Computed values

RhGaS in Pmn21 was studied in r2SCAN, where its lowest q = 0 optical phonon frequency ν<sub>opt</sub> (minus sign if imaginary) equals 86.48 cm-1.
W<sub>4</sub>SiGe<sub>7</sub> in Imm2 was studied in HSE06, where its V/N equals 14.7 Å3/atom.
PtHfS<sub>3</sub>Te in P3m1 was studied in rVV10, where its V/N equals 23.1 Å3/atom.
Within PET-MAD-S 1.6 (machine-learned potential), InGa2Al2Sb5 in I-4m2 (remark: without LO-TO splitting) is found to have a highest-frequency Γ mode without LO–TO splitting of 327 cm-1.